Computed values

HSE06 on r2SCAN geometries run on amorphous In-Ga-Zn oxide (In:Ga:Zn = 2:3:1), O atom (neighbours Ga at 1.86 Å (which has 3 O), Ga at 1.90 Å (4 O), In at 2.48 Å (5 O); 3.23 Å from the defect) at an O vacancy holding one H (charge 0; as H on metal; the missing O was bonded to 1 In, 2 Ga and 1 Zn; nearest metals Ga at 1.9 Å, Zn at 2.1 Å, Ga at 2.5 Å, In at 2.7 Å and Ga at 3.3 Å) (remark: not checked against measurements; a learned potential made the glass; it may ionize in a larger cell; this form is never the stable one in HSE06) finished: ¹⁷O a_iso = -107 MHz, ¹⁷O hyperfine tensor eigenvalue closest to zero = -93.0 MHz, intermediate-magnitude principal value of the ¹⁷O hyperfine tensor = -93.0 MHz, largest-magnitude principal value of the ¹⁷O hyperfine tensor = -134 MHz